Relaxed structures from a DFT study of these cases:
- C on N's site with added H near the interface of Si3N4 on the polar faces of GaN
- C on N's site near the interface of Si3N4 on the polar faces of GaN

They can include metastable forms and reference structures, such as a clean host or a free molecule. Learned potentials proposed many of the starting structures, and made any amorphous part.

A periodic cell (CGa75H22N145Si50), relaxed in r2SCAN:
293
Lattice="11.4786 0 0 -0.4415 11.4701 0 -0.2932 -0.2245 23.9293" pbc="T T T"
H 7.237 10.328 0.014
N 10.16 1.233 0.441
N 0.033 6.631 0.544
N 9.183 4.405 0.685
N 1.686 0.434 0.842
N 6.992 1.966 0.796
N 3.838 2.716 0.838
N 0.761 3.567 0.835
N 6.133 4.98 0.758
N 3.053 5.779 0.847
N 2.164 8.859 0.825
N 10.539 9.638 0.781
N 4.303 11.096 0.779
N 8.306 7.353 0.916
N 5.261 8.081 0.877
N 7.417 10.411 1.003
Ga 8.736 2.501 1.251
Ga 10.133 7.842 1.346
Ga 9.231 10.973 1.314
Ga 0.402 1.681 1.357
Ga 5.693 3.174 1.408
Ga 10.95 4.877 1.419
Ga 4.75 6.264 1.405
Ga 1.787 7.032 1.365
Ga 0.841 10.184 1.386
Ga 6.528 0.275 1.452
Ga 3.372 0.904 1.456
Ga 2.584 4.092 1.461
Ga 7.844 5.563 1.46
Ga 6.998 8.615 1.54
Ga 3.916 9.339 1.486
N 0.353 1.746 3.334
N 8.796 2.508 3.268
N 10.968 4.836 3.338
N 10.11 7.849 3.306
N 9.221 10.942 3.292
N 6.532 0.197 3.406
N 3.471 0.955 3.407
N 5.655 3.259 3.365
N 2.568 4.007 3.402
N 7.875 5.552 3.378
N 4.816 6.31 3.357
N 1.698 7.095 3.354
N 7.013 8.614 3.433
N 3.902 9.375 3.396
N 0.813 10.127 3.363
Ga 1.677 0.456 3.981
Ga 10.089 1.239 3.988
Ga 7.013 1.998 3.956
Ga 3.9 2.743 4.022
Ga 0.803 3.514 3.993
Ga 9.209 4.273 3.98
Ga 6.098 5.035 4.018
Ga 3.036 5.811 3.983
Ga -0.048 6.606 4.013
Ga 8.35 7.342 4.014
Ga 2.125 8.869 4.018
Ga 10.527 9.649 3.97
Ga 7.456 10.417 4.002
Ga 4.34 11.159 4.049
Ga 5.236 8.079 4.083
N 7.011 1.981 5.928
N 9.216 4.277 5.933
N 3.009 5.785 5.947
N 10.525 9.653 5.934
N 1.677 0.468 5.958
N 10.094 1.231 5.954
N 3.897 2.754 5.974
N 0.803 3.51 5.951
N 6.122 5.002 5.959
N -0.053 6.585 5.962
N 8.377 7.341 5.955
C 5.236 8.087 6.028
N 2.111 8.897 5.994
N 7.476 10.427 5.955
N 4.326 11.191 6.018
Ga 3.916 9.366 6.497
Ga 6.572 0.201 6.576
Ga 3.427 0.989 6.604
Ga 0.371 1.741 6.619
Ga 8.763 2.497 6.577
Ga 5.675 3.235 6.583
Ga 2.567 4.026 6.594
Ga 10.979 4.793 6.581
Ga 7.879 5.56 6.552
Ga 4.789 6.297 6.585
Ga 1.727 7.082 6.58
Ga 10.115 7.878 6.593
Ga 7.008 8.621 6.563
Ga 0.793 10.167 6.612
Ga 9.217 10.92 6.604
N 6.568 0.203 8.549
N 8.765 2.5 8.536
N 5.668 3.219 8.543
N 10.991 4.787 8.54
N 7.882 5.564 8.5
N 1.713 7.076 8.531
N 7.047 8.63 8.538
N 3.42 1.001 8.567
N 0.386 1.73 8.598
N 2.565 4.025 8.56
N 4.786 6.23 8.564
N 10.126 7.906 8.552
N 0.795 10.164 8.592
N 9.211 10.917 8.572
N 3.884 9.362 8.691
Ga 9.207 4.301 9.124
Ga -0.059 6.586 9.137
Ga 8.363 7.344 9.124
Ga 5.335 7.977 9.086
Ga 10.086 1.231 9.197
Ga 7.011 1.988 9.186
Ga 3.89 2.78 9.218
Ga 0.828 3.514 9.243
Ga 6.142 4.989 9.16
Ga 3.011 5.795 9.208
Ga 2.018 8.83 9.227
Ga 7.451 10.396 9.196
Ga 4.346 11.291 9.153
Ga 1.695 0.451 9.291
Ga 10.525 9.685 9.286
H 3.989 9.4 9.707
N 8.35 7.37 11.041
N 10.063 1.242 11.139
N 9.2 4.338 11.052
N 6.147 4.978 11.115
N -0.057 6.633 11.059
N 5.24 8.051 11.056
N 4.278 11.096 11.098
N 6.995 1.959 11.156
N 3.895 2.758 11.173
N 0.827 3.525 11.243
N 3.002 5.801 11.153
N 2.146 8.833 11.187
N 7.43 10.395 11.164
N 1.716 0.427 11.27
N 10.552 9.742 11.322
Ga 6.48 0.156 11.719
Ga 8.776 2.564 11.7
Ga 10.96 4.865 11.657
Ga 7.875 5.618 11.721
Ga 4.799 6.248 11.698
Ga 10.094 7.895 11.736
Ga 6.999 8.583 11.696
Ga 5.669 3.214 11.78
Ga 1.674 7.044 11.826
Ga 3.935 9.28 11.819
Ga 3.485 0.968 11.866
Ga 0.348 1.712 11.859
Ga 2.6 4.051 11.93
Ga 9.127 11.001 11.876
Ga 0.923 10.105 12.019
H 3.756 1.109 13.443
H 0.207 1.515 13.395
N 6.097 -0.015 13.547
N 8.944 2.946 13.553
N 10.793 5.195 13.589
N 8.082 5.772 13.638
N 5.011 6.097 13.598
N 9.999 7.816 13.633
N 6.983 8.275 13.589
N 1.401 7.119 13.746
N 2.949 4.27 13.801
N 4.062 8.679 13.758
N 9.026 -0.015 13.935
N 5.578 3.126 13.867
H -0.015 4.53 14.007
N 1.569 9.807 13.963
H 6.55 3.375 14.089
Si 9.149 4.567 14.087
Si 8.402 7.415 14.15
Si 5.504 7.596 14.199
H 4.267 9.607 14.163
Si -0.22 6.83 14.271
Si 4.555 4.642 14.356
H 0.447 2.651 14.454
Si 2.376 8.326 14.494
H 9.324 10.958 14.485
Si 5.598 1.32 14.579
Si 6.958 11.162 14.617
Si 8.835 1.706 14.711
N 0.55 3.392 15.153
N 7.255 1.362 15.275
Si 2.174 3.897 15.269
Si 0.894 10.591 15.256
N 1.52 0.798 15.504
N 10.67 10.635 15.679
N 3.368 2.728 15.847
N 9.202 4.319 15.753
N 4.654 0.446 15.903
N 10.096 1.827 15.909
N 5.695 7.638 15.908
N 8.47 7.854 15.857
N 6.587 10.163 15.926
N -0.387 6.781 16.018
N 4.709 4.824 16.086
Si 10.613 3.451 16.176
N 2.804 8.032 16.174
Si -0.104 0.796 16.284
Si 3.019 1.167 16.28
H 9.044 5.108 16.366
N 1.953 5.247 16.397
Si 7.04 8.579 16.446
Si 9.805 7.577 16.901
Si 4.377 7.917 16.906
N 1.29 10.019 16.897
Si 5.272 10.855 16.922
Si 4.538 3.332 16.98
H 6.426 2.053 17.065
Si 3.448 5.384 17.203
Si 0.501 5.743 17.156
Si -0.363 10.189 17.302
N 4.249 9.567 17.53
N 11.075 4.2 17.615
Si 2.511 9.159 17.609
N 5.696 2.351 17.717
H 6.813 6.037 17.838
N 2.591 1.343 17.927
N 10.303 8.908 17.942
N -0.144 0.308 18.005
N 9.398 6.425 18.089
N 4.066 6.688 18.103
N 6.855 0.111 18.172
N 3.496 3.991 18.196
N 7.087 8.759 18.155
H 2.049 0.601 18.343
N 0.608 6.739 18.59
H 8.739 2.13 18.663
Si 7.927 5.981 18.797
Si 2.672 2.721 18.936
Si 7.373 10.352 18.883
N 9.645 2.196 19.12
Si 10.063 3.877 19.054
Si 5.912 1.266 19.152
N 8.356 4.415 19.335
N 2.109 8.841 19.339
Si 10.364 0.676 19.423
Si 10.569 6.502 19.375
N 8.98 10.663 19.504
Si 10.111 9.287 19.648
Si 6.504 8.116 19.724
Si 4.28 6.266 19.829
N 4.977 -0.075 19.949
Si 1.607 7.259 19.946
N 1.3 3.019 19.965
N 3.818 2.29 20.115
N 10.93 4.968 20.076
N 5.431 4.891 20.163
N 7.501 6.852 20.249
N 2.568 5.851 20.273
N 9.902 7.761 20.319
N 4.896 7.914 20.274
N 6.641 9.746 20.319
N 6.403 2.463 20.368
Si 7.119 4.027 20.438
N 2.143 0.312 20.508
Si 1.126 4.644 20.615
N -0.027 9.882 20.6
Si 1.719 10.057 20.588
Si 3.777 0.731 20.796
Si 4.898 3.359 20.755
Si 4.782 9.73 20.807
N 10.99 0.928 21.137
Si 1.131 1.591 21.057
H -0.387 10.696 21.116
Si 8.698 7.364 21.473
H 0.166 8.225 21.523
N 0.707 7.361 21.563
N 3.139 9.872 21.678
Si 7.263 10.089 21.919
N 8.364 0.281 22.144
N 7.366 4.294 22.173
N 0.775 4.824 22.322
N 8.21 8.742 22.317
N 4.517 3.632 22.411
N 9.55 6.02 22.362
N 5.531 10.144 22.404
H 7.564 0.82 22.498
N 4.079 0.936 22.471
Si 9.803 1.255 22.503
N 1.676 2.296 22.538
N 10.122 3.03 22.518
H 5.5 6.114 22.556
Si -0.16 6.233 22.654
Si 8.971 4.391 22.839
Si 5.789 4.718 22.942
Si 3.429 2.402 23.048
Si 0.381 3.348 23.044
Si 4.054 10.826 22.962
H 1.924 8.63 23.732
H 10.176 9.398 23.689
H 7.963 7.272 23.834
H 5 7.912 23.787

A periodic cell (CGa75H22N145Si50), relaxed in r2SCAN:
293
Lattice="11.4786 0 0 -0.4415 11.4701 0 -0.2932 -0.2245 23.9293" pbc="T T T"
H 7.252 10.309 0.027
N 10.16 1.235 0.44
N 0.029 6.625 0.54
N 9.181 4.405 0.685
N 1.688 0.437 0.828
N 6.993 1.964 0.797
N 3.841 2.713 0.834
N 0.757 3.565 0.83
N 6.134 4.978 0.757
N 3.038 5.766 0.825
N 2.147 8.851 0.799
N 10.533 9.638 0.769
N 4.303 11.094 0.774
N 8.302 7.362 0.937
N 5.257 8.074 0.904
N 7.417 10.401 1.018
Ga 8.738 2.5 1.251
Ga 10.145 7.841 1.34
Ga 9.237 10.981 1.308
Ga 6.527 0.273 1.448
Ga 0.405 1.681 1.354
Ga 5.692 3.17 1.408
Ga 10.948 4.873 1.419
Ga 4.734 6.24 1.372
Ga 1.781 7.024 1.354
Ga 3.89 9.342 1.449
Ga 0.834 10.189 1.366
Ga 3.372 0.902 1.454
Ga 2.577 4.079 1.45
Ga 7.844 5.562 1.459
Ga 6.987 8.614 1.55
N 0.369 1.749 3.329
N 8.797 2.507 3.269
N 10.969 4.832 3.339
N 4.774 6.251 3.328
N 1.714 7.084 3.345
N 10.171 7.849 3.298
N 0.797 10.146 3.341
N 9.263 10.979 3.282
N 6.536 0.194 3.401
N 3.483 0.943 3.401
N 5.657 3.265 3.366
N 2.56 3.971 3.39
N 7.879 5.557 3.38
N 7.248 8.686 3.442
N 3.836 9.387 3.355
Ga 1.688 0.46 3.991
Ga 10.115 1.264 3.998
Ga 7.01 2.004 3.967
Ga 3.908 2.726 4.032
Ga 0.799 3.503 4.004
Ga 9.213 4.263 3.989
Ga 6.105 5.034 4.035
Ga 2.984 5.741 3.994
Ga -0.021 6.591 4.023
Ga 8.476 7.291 4.034
Ga 2.051 8.883 4.026
Ga 10.532 9.661 3.98
Ga 7.533 10.536 4.025
Ga 4.771 7.946 4.143
Ga 4.347 11.15 4.069
H 6.558 8.494 4.17
N 7.014 1.981 5.932
N 9.222 4.276 5.935
N 3.017 5.782 5.948
N 10.531 9.655 5.935
N 1.688 0.464 5.961
N 10.103 1.234 5.957
N 3.902 2.747 5.978
N 0.81 3.51 5.955
N 6.127 5.006 5.965
N -0.047 6.582 5.964
N 8.387 7.339 5.958
C 5.233 8.096 5.969
N 2.11 8.89 5.968
N 7.484 10.438 5.959
N 4.335 11.184 6.002
Ga 6.561 0.202 6.603
Ga 3.446 0.974 6.628
Ga 0.384 1.737 6.633
Ga 8.766 2.495 6.591
Ga 5.678 3.234 6.598
Ga 2.576 4.019 6.613
Ga 10.986 4.792 6.596
Ga 7.886 5.557 6.568
Ga 4.803 6.301 6.616
Ga 1.732 7.089 6.598
Ga 10.127 7.882 6.613
Ga 7.008 8.624 6.57
Ga 3.909 9.376 6.625
Ga 0.808 10.161 6.631
Ga 9.23 10.923 6.624
N 8.764 2.499 8.543
N 5.672 3.233 8.549
N 10.998 4.793 8.547
N 7.885 5.568 8.504
N 1.727 7.091 8.539
N 7.015 8.632 8.526
N 6.552 0.193 8.564
N 3.447 0.973 8.583
N 0.394 1.731 8.604
N 2.579 4.018 8.568
N 4.791 6.273 8.572
N 10.122 7.908 8.559
N 3.886 9.369 8.574
N 0.819 10.155 8.6
N 9.223 10.915 8.58
Ga 9.21 4.304 9.132
Ga -0.043 6.603 9.144
Ga 8.342 7.358 9.124
Ga 5.24 8.084 9.126
Ga 10.091 1.232 9.204
Ga 6.998 1.976 9.193
Ga 3.902 2.753 9.225
Ga 6.135 5.014 9.166
Ga 3.019 5.8 9.209
Ga 2.137 8.863 9.231
Ga 7.45 10.397 9.192
Ga 4.32 11.146 9.185
Ga 1.712 0.447 9.294
Ga 0.837 3.516 9.251
Ga 10.552 9.684 9.294
N 8.353 7.377 11.041
N 10.069 1.245 11.143
N 9.204 4.341 11.056
N 6.15 4.983 11.117
N -0.053 6.636 11.063
N 5.252 8.048 11.073
N 4.282 11.099 11.121
N 6.999 1.96 11.162
N 3.902 2.759 11.18
N 0.832 3.528 11.247
N 3.008 5.802 11.154
N 2.147 8.833 11.188
N 7.436 10.396 11.161
N 1.724 0.431 11.277
N 10.56 9.745 11.325
Ga 6.482 0.155 11.719
Ga 8.778 2.566 11.702
Ga 10.965 4.869 11.658
Ga 7.877 5.624 11.72
Ga 4.804 6.253 11.703
Ga 10.098 7.899 11.736
Ga 7.003 8.587 11.702
Ga 3.938 9.282 11.746
Ga 5.675 3.218 11.781
Ga 1.681 7.051 11.823
Ga 3.498 0.967 11.873
Ga 0.355 1.713 11.862
Ga 2.608 4.054 11.93
Ga 9.131 11.001 11.873
Ga 0.934 10.105 12.017
H 0.209 1.519 13.399
H 3.784 1.126 13.457
N 6.106 -0.013 13.55
N 8.95 2.949 13.555
N 10.797 5.199 13.591
N 8.086 5.775 13.637
N 5.017 6.099 13.602
N 10.002 7.82 13.634
N 6.988 8.281 13.595
N 1.406 7.123 13.746
N 4.063 8.677 13.745
N 2.955 4.271 13.804
N 9.029 -0.01 13.937
N 5.583 3.131 13.869
H -0.01 4.534 14.007
N 1.573 9.812 13.964
H 6.555 3.378 14.094
Si 9.154 4.571 14.086
H 4.269 9.615 14.123
Si 8.405 7.419 14.15
Si 5.5 7.607 14.194
Si -0.214 6.835 14.269
Si 4.561 4.646 14.356
H 0.448 2.656 14.453
Si 2.389 8.332 14.483
H 9.327 10.962 14.485
Si 5.594 1.32 14.572
Si 6.962 11.168 14.62
Si 8.835 1.71 14.714
N 0.554 3.394 15.155
N 7.255 1.367 15.28
Si 2.178 3.899 15.269
Si 0.897 10.592 15.256
N 1.522 0.8 15.508
N 10.672 10.637 15.681
N 9.206 4.324 15.753
N 4.656 0.447 15.906
N 10.097 1.83 15.914
N 3.369 2.73 15.851
N 5.697 7.641 15.907
N 8.473 7.855 15.859
N 6.593 10.166 15.93
N -0.383 6.785 16.019
N 4.713 4.825 16.089
Si 10.616 3.454 16.175
N 2.808 8.036 16.173
Si -0.102 0.798 16.283
Si 3.022 1.168 16.281
H 9.048 5.114 16.364
N 1.956 5.248 16.4
Si 7.041 8.58 16.442
Si 9.808 7.58 16.9
Si 4.379 7.92 16.902
N 1.292 10.023 16.9
Si 5.273 10.855 16.918
Si 4.542 3.333 16.981
H 6.423 2.05 17.06
Si 3.452 5.386 17.203
Si 0.504 5.746 17.155
Si -0.36 10.191 17.302
N 4.253 9.569 17.535
N 11.076 4.202 17.616
Si 2.515 9.16 17.604
N 5.699 2.351 17.719
H 6.811 6.039 17.838
N 2.595 1.342 17.929
N 10.307 8.909 17.945
N -0.142 0.309 18.007
N 9.399 6.429 18.091
N 4.068 6.69 18.103
N 6.86 0.111 18.174
N 3.5 3.994 18.199
N 7.09 8.758 18.156
H 2.048 0.602 18.341
H 8.75 2.129 18.639
N 0.607 6.74 18.593
Si 7.928 5.983 18.794
Si 2.671 2.724 18.934
Si 7.376 10.351 18.882
Si 5.92 1.265 19.149
N 9.643 2.197 19.123
Si 10.063 3.878 19.052
N 8.356 4.417 19.333
N 2.111 8.842 19.34
Si 10.364 0.677 19.42
Si 10.567 6.505 19.374
N 8.982 10.663 19.508
Si 10.114 9.289 19.647
Si 6.504 8.117 19.72
Si 4.279 6.268 19.825
Si 1.608 7.26 19.944
N 4.98 -0.073 19.951
N 1.296 3.02 19.962
N 3.809 2.295 20.123
N 10.927 4.97 20.078
N 5.432 4.894 20.168
N 7.5 6.852 20.25
N 2.568 5.852 20.275
N 9.901 7.764 20.322
N 4.897 7.915 20.276
N 6.642 9.746 20.319
N 6.401 2.464 20.368
Si 7.117 4.027 20.433
N 2.144 0.312 20.509
Si 1.125 4.646 20.61
N -0.025 9.881 20.604
Si 1.72 10.057 20.585
Si 3.777 0.735 20.792
Si 4.896 3.36 20.753
Si 4.783 9.728 20.803
N 10.99 0.93 21.137
Si 1.131 1.591 21.053
H -0.385 10.695 21.119
Si 8.694 7.364 21.472
H 0.166 8.227 21.524
N 0.707 7.362 21.566
N 3.14 9.87 21.679
Si 7.261 10.086 21.918
N 8.364 0.277 22.15
N 7.366 4.293 22.172
N 0.772 4.823 22.319
N 8.203 8.737 22.327
N 4.519 3.632 22.412
N 9.545 6.021 22.365
N 5.532 10.139 22.407
H 7.563 0.818 22.499
N 4.081 0.937 22.468
Si 9.803 1.255 22.497
N 1.676 2.297 22.535
N 10.119 3.03 22.517
H 5.5 6.116 22.563
Si -0.163 6.231 22.647
Si 8.97 4.391 22.836
Si 5.792 4.716 22.935
Si 3.43 2.402 23.042
Si 0.379 3.347 23.038
Si 4.054 10.826 22.954
H 1.893 8.614 23.706
H 10.159 9.394 23.678
H 5.032 7.915 23.814
H 7.961 7.292 23.854

A periodic cell (CGa75H22N145Si50), relaxed in r2SCAN:
293
Lattice="11.4786 0 0 -0.4415 11.4701 0 -0.2932 -0.2245 23.9293" pbc="T T T"
H 7.238 10.323 0.011
N 10.16 1.231 0.441
N 0.033 6.628 0.544
N 9.183 4.403 0.687
N 1.685 0.431 0.832
N 6.992 1.964 0.796
N 3.839 2.714 0.839
N 0.762 3.565 0.837
N 6.133 4.977 0.763
N 2.163 8.855 0.819
N 10.537 9.635 0.777
N 4.302 11.094 0.776
N 3.054 5.775 0.855
N 8.306 7.349 0.918
N 5.262 8.075 0.876
N 7.417 10.408 1
Ga 8.736 2.497 1.251
Ga 10.133 7.84 1.346
Ga 9.231 10.971 1.313
Ga 6.527 0.271 1.45
Ga 0.403 1.676 1.356
Ga 5.692 3.169 1.41
Ga 10.95 4.875 1.419
Ga 4.75 6.261 1.409
Ga 1.786 7.03 1.365
Ga 0.841 10.182 1.38
Ga 3.37 0.899 1.453
Ga 2.583 4.087 1.463
Ga 7.844 5.56 1.463
Ga 6.998 8.614 1.538
Ga 3.915 9.336 1.479
N 0.355 1.741 3.332
N 8.795 2.504 3.268
N 10.967 4.833 3.339
N 10.11 7.846 3.306
N 9.222 10.939 3.29
N 6.531 0.192 3.399
N 3.47 0.948 3.401
N 5.655 3.254 3.371
N 2.568 4.001 3.407
N 7.874 5.548 3.384
N 4.815 6.306 3.368
N 1.696 7.089 3.353
N 7.013 8.614 3.431
N 3.902 9.371 3.384
N 0.813 10.124 3.354
Ga 1.68 0.449 3.983
Ga 10.091 1.235 3.986
Ga 7.013 1.987 3.958
Ga 3.898 2.73 4.022
Ga 0.8 3.507 3.992
Ga 9.211 4.266 3.98
Ga 6.1 5.026 4.013
Ga 3.028 5.806 3.975
Ga -0.05 6.604 4.013
Ga 8.348 7.344 4.012
Ga 2.128 8.869 4.017
Ga 10.53 9.648 3.97
Ga 7.456 10.418 4.001
Ga 5.232 8.091 4.079
Ga 4.339 11.15 4.053
N 7.011 1.975 5.93
N 9.216 4.272 5.933
N 10.525 9.653 5.932
N 1.68 0.462 5.96
N 10.095 1.23 5.952
N 3.895 2.743 5.976
N 0.802 3.506 5.95
N 6.116 4.999 5.979
N 3.011 5.78 5.966
N -0.056 6.58 5.961
N 8.375 7.341 5.953
C 5.231 8.109 6.024
N 2.102 8.891 5.967
N 7.476 10.429 5.952
N 4.328 11.188 5.996
Ga 7.89 5.563 6.545
Ga 4.793 6.319 6.469
Ga 6.557 0.19 6.585
Ga 3.438 0.968 6.616
Ga 0.374 1.731 6.617
Ga 8.762 2.49 6.579
Ga 5.67 3.215 6.578
Ga 2.566 4.008 6.589
Ga 10.981 4.791 6.581
Ga 1.718 7.099 6.577
Ga 10.114 7.881 6.592
Ga 7.008 8.626 6.558
Ga 3.893 9.374 6.593
Ga 0.799 10.157 6.615
Ga 9.218 10.918 6.602
N 8.759 2.496 8.539
N 5.666 3.204 8.538
N 11 4.791 8.541
N 7.902 5.565 8.492
N 1.702 7.101 8.529
N 10.11 7.91 8.55
N 7.045 8.651 8.533
N 6.547 0.184 8.559
N 3.434 0.981 8.579
N 0.385 1.724 8.597
N 2.562 3.998 8.556
N 3.857 9.402 8.563
N 0.81 10.154 8.595
N 9.225 10.918 8.57
N 4.788 6.274 8.682
Ga 9.224 4.293 9.124
Ga 6.222 4.922 9.145
Ga -0.07 6.607 9.136
Ga 8.343 7.358 9.126
Ga 5.267 8.23 9.074
Ga 10.088 1.228 9.197
Ga 7.002 1.953 9.187
Ga 3.892 2.748 9.225
Ga 0.818 3.498 9.245
Ga 2.891 5.765 9.196
Ga 2.123 8.87 9.229
Ga 7.465 10.415 9.194
Ga 4.308 11.17 9.18
Ga 1.703 0.443 9.286
Ga 10.545 9.684 9.285
H 4.831 6.354 9.699
N 8.349 7.371 11.041
N 5.243 8.04 11.044
N 10.064 1.242 11.14
N 9.199 4.338 11.05
N 6.141 4.982 11.105
N 3.002 5.799 11.145
N -0.059 6.633 11.058
N 4.278 11.098 11.119
N 6.994 1.958 11.158
N 3.896 2.758 11.179
N 0.826 3.525 11.244
N 2.141 8.831 11.186
N 7.432 10.395 11.165
N 1.717 0.428 11.272
N 10.554 9.743 11.323
Ga 6.477 0.152 11.723
Ga 8.775 2.562 11.701
Ga 10.96 4.867 11.657
Ga 7.877 5.621 11.721
Ga 10.093 7.898 11.736
Ga 6.997 8.583 11.695
Ga 3.932 9.279 11.738
Ga 5.668 3.21 11.783
Ga 4.793 6.248 11.76
Ga 1.669 7.054 11.824
Ga 3.488 0.962 11.873
Ga 0.349 1.708 11.86
Ga 2.6 4.045 11.934
Ga 9.128 10.999 11.877
Ga 0.927 10.104 12.017
H 0.205 1.519 13.397
H 3.765 1.122 13.452
N 6.103 -0.012 13.554
N 8.945 2.948 13.553
N 10.794 5.197 13.588
N 8.081 5.772 13.636
N 5.018 6.097 13.624
N 9.998 7.816 13.632
N 6.983 8.276 13.588
N 1.403 7.121 13.744
N 4.062 8.673 13.739
N 2.955 4.272 13.804
N 9.028 -0.011 13.938
N 5.583 3.129 13.869
H -0.015 4.531 14.007
N 1.57 9.81 13.962
H 6.555 3.376 14.091
Si 9.15 4.569 14.086
H 4.266 9.615 14.111
Si 8.402 7.416 14.15
Si 5.5 7.614 14.205
Si -0.217 6.833 14.27
Si 4.56 4.635 14.369
H 0.449 2.654 14.455
Si 2.386 8.332 14.484
H 9.327 10.962 14.488
Si 5.598 1.319 14.582
Si 6.962 11.168 14.623
Si 8.837 1.71 14.714
N 0.552 3.396 15.152
N 7.257 1.367 15.282
Si 2.175 3.9 15.272
Si 0.896 10.592 15.256
N 1.522 0.8 15.505
N 10.671 10.637 15.679
N 3.37 2.731 15.849
N 9.205 4.322 15.752
N 4.656 0.449 15.907
N 10.099 1.83 15.91
N 5.697 7.644 15.912
N 8.47 7.854 15.857
N 6.592 10.166 15.93
N -0.386 6.783 16.017
N 4.715 4.823 16.095
Si 10.615 3.454 16.177
N 2.808 8.036 16.171
Si -0.102 0.797 16.285
Si 3.02 1.169 16.282
H 9.045 5.111 16.366
N 1.956 5.25 16.398
Si 7.043 8.582 16.449
Si 9.807 7.578 16.901
Si 4.377 7.92 16.907
N 1.291 10.021 16.897
Si 5.273 10.856 16.924
Si 4.539 3.332 16.988
H 6.426 2.055 17.067
Si 3.449 5.386 17.207
Si 0.503 5.746 17.157
Si -0.362 10.19 17.302
N 4.25 9.569 17.534
N 11.077 4.202 17.615
Si 2.512 9.161 17.607
N 5.697 2.351 17.722
H 6.814 6.037 17.839
N 2.591 1.345 17.928
N 10.304 8.908 17.942
N -0.143 0.309 18.005
N 9.399 6.426 18.089
N 4.066 6.69 18.104
N 6.857 0.112 18.174
N 3.494 3.993 18.2
N 7.091 8.759 18.158
H 2.049 0.603 18.343
N 0.608 6.74 18.59
H 8.742 2.13 18.661
Si 7.928 5.982 18.797
Si 2.67 2.723 18.939
Si 7.375 10.353 18.884
N 9.646 2.197 19.12
Si 10.064 3.877 19.055
Si 5.916 1.266 19.155
N 8.357 4.416 19.336
N 2.109 8.842 19.338
Si 10.365 0.677 19.424
Si 10.569 6.503 19.375
N 8.982 10.664 19.505
Si 10.113 9.288 19.648
Si 6.506 8.117 19.725
Si 4.28 6.268 19.83
Si 1.607 7.26 19.947
N 4.978 -0.073 19.95
N 1.297 3.019 19.966
N 3.816 2.293 20.119
N 10.931 4.969 20.077
N 5.431 4.893 20.165
N 7.502 6.852 20.25
N 2.568 5.852 20.274
N 9.902 7.762 20.319
N 4.898 7.915 20.275
N 6.642 9.747 20.319
N 6.403 2.465 20.37
Si 7.119 4.029 20.44
N 2.143 0.313 20.508
Si 1.126 4.646 20.617
N -0.026 9.882 20.6
Si 1.72 10.058 20.587
Si 3.777 0.733 20.797
Si 4.898 3.36 20.757
Si 4.783 9.731 20.806
N 10.99 0.929 21.137
Si 1.131 1.591 21.058
H -0.386 10.695 21.117
Si 8.698 7.365 21.473
H 0.167 8.226 21.524
N 0.707 7.362 21.564
N 3.14 9.873 21.676
Si 7.263 10.09 21.919
N 8.364 0.282 22.143
N 7.366 4.295 22.175
N 0.775 4.824 22.323
N 8.211 8.743 22.317
N 4.518 3.632 22.414
N 9.55 6.02 22.363
N 5.532 10.144 22.403
H 7.564 0.82 22.498
N 4.08 0.936 22.471
Si 9.804 1.255 22.503
N 1.677 2.297 22.538
N 10.123 3.03 22.519
H 5.5 6.113 22.562
Si -0.16 6.233 22.654
Si 8.971 4.391 22.84
Si 5.789 4.717 22.946
Si 3.43 2.402 23.049
Si 0.382 3.348 23.045
Si 4.054 10.826 22.96
H 1.92 8.622 23.726
H 10.171 9.394 23.685
H 7.963 7.263 23.836
H 5.003 7.899 23.786
